compound  symmetry  case  functional  remark  result
Cu3Au-type Mn3Ge  -  -  HSEsol  doubtful; without LO-TO splitting  highest zone-center phonon 231 cm-1
LaAgMo2O8  I-4  at 15 GPa  MACE-MPA-0 (machine-learned potential)  -  volume 12.6 Å³/atom
HfScCu  I4mm  -  MS2  -  density of states within about 0.2 eV of the Fermi level 1.371 states/eV per atom; mean Fermi velocity 2.179 10⁵ m/s
Li3SbSeS3  Cm  -  HSE06  -  highest zone-centre vibration of the computed cell 376.1 cm⁻¹; energy of mixing from Li3SbS4 and Li3SbSe4 in the I-42m structure 1.917 meV/atom